DFT results

Ir5Zn2GaB2 [P4/mbm]; r2SCAN (remark: metallic, and in good metals electrons carry most of the heat); Pugh's ratio B/G: 2.40; speed of longitudinal sound waves: 5.07 km/s; vt: 2.62 km/s; average acoustic velocity: 2.94 km/s; Debye characteristic temperature: 375 K; κL,min: 1.1 W/mK